[r²SCAN] orthorhombic CsTbZnO₃ in Cmcm (remark: 4f levels left out): calculated electronic band gap = 3.5 eV
[Boltzmann equation in r2SCAN+U, with O's mass set to 4] spinel Ni₂GeO₄, temperature: 300, grain: 50, mass of: O, mass: 4.0 (remark: without scattering by spins): b-axis lattice thermal conductivity κ_l at T = 300 K from Boltzmann transport theory in r2SCAN+U, with one element assigned a different mass = 65.96 W/(m·K), r²SCAN+U Boltzmann transport lattice thermal conductivity κ_lat along c at 300 K with one element assigned a different mass = 65.96 W/(m·K), mean LTC at 300 K and 50 nm grain size from BTE calculations in r2SCAN with a Hubbard U correction after changing one element's atomic mass = 17.25 W/(m·K)
[r²SCAN] AlB2-type ScB₂: clean-limit London penetration depth (r2SCAN, with any spin-orbit correction) = 41 nm, ξ_clean (r²SCAN, incl. spin-orbit coupling correction, if any) = 6564 nm, λ × mean-squared phonon energy from r2SCAN (SOC correction included, if any) = 1171 meV², logarithmic average phonon frequency ω_log = 53.6 meV
[r²SCAN] (112̄0) trigonal ordered AuIn₀.₅Ga₀.₅O₂ surface in P3̄m1: specific surface energy = 0.9 J m⁻²
[r2SCAN+rVV10] tetragonal MgPdBi₂ in P4/nmm: density = 9.66 g/cm^3, formation energy with respect to competing phases = 145 meV per atom, E_coh = 3.05 eV/atom, density of states at the Fermi energy = 0.44 per eV per atom
[PBEsol, for the best-conducting or the mean polarisation] tetragonal CaY₂O₂ in I4/mmm, wavelength: 1550, thickness: 10: lowest plasmon energy (best-conducting or mean polarization) = 2.43 eV
[r²SCAN] tetragonal Ca₂Sc₂Sn₂O in I4/mmm: shear modulus G = 43 GPa, elastic modulus = 106 GPa
[r²SCAN] Er4PtCd in F-43m, (111) surface: specific surface energy = 1.1 J m⁻²